## reaction (EtCp)* → CH3CH2CCHCHCHCH* on Co/Si-terminated CoSi2(110)
optB88-vdW//rev-vdW-DF2 results
remark: the same calculation in rev-vdW-DF2 missed its lab check
E_TS − E_IS, with the adsorbed reactant as initial state: 0.91 eV

## amorphous multicomponent oxide with In, Ga and Zn cations in a mole ratio of 2:1:3, 13 O atoms (those within 4 Å of the defect) at an O vacancy holding one H (charge +1; as H on metal; the missing O was bonded to 1 In and 2 Zn; nearest metals Zn at 1.8 Å, In at 2.0 Å, Zn at 2.6 Å, Zn at 3.4 Å and Zn at 3.4 Å)
r2SCAN results
remark: not checked against measurements; a learned potential made the glass; without the cell's charged background, about 0.2 eV higher per unit of positive charge
average initial-state O 1s core-level binding energy shift relative to the same atoms in the defect-free structure: 0.13 eV